LDA+SOC gives IrPdO4 [#65] ((001) plane strained biaxially by +1.5%) a density of states within about 0.2 eV of the Fermi level of 0.807 states/eV per atom and a largest spin moment on one atom of 0.000 μB.
PBEsol predicts that LaCu2Sn3 [#191] (same cell size and shape as LaCu2Ga3) has a density of states within about 0.2 eV of the Fermi level of 0.280 states/eV per atom.